Computed values

| Crystal | Space group | System | Method | Result |
|---|---|---|---|---|
| AuPdLa2 | Pmc21, no. 26 | 197Au Mössbauer parameters | r²SCAN | nuclear quadrupole splitting of Au -1.80 mm/s; EFG tensor eigenvalue Vzz for Au -15.6 ×10²¹ V/m²; electric field gradient asymmetry η at the gold nucleus 0.72 |
| BeAg2SiS4 | I-4, no. 82 | - | r²SCAN | square root of the c-axis mean-square displacement (MSD) of Ag at 298 K 0.165 Å; root-mean-square displacement of silver perpendicular to the c axis at 298 K 0.147 Å; square root of the c-axis mean-square displacement (MSD) of Be at 298 K 0.107 Å; root-mean-square displacement of beryllium perpendicular to the c axis at 298 K 0.105 Å; square root of the c-axis mean-square displacement (MSD) of Si at 298 K 0.089 Å; root-mean-square displacement of silicon perpendicular to the c axis at 298 K 0.087 Å |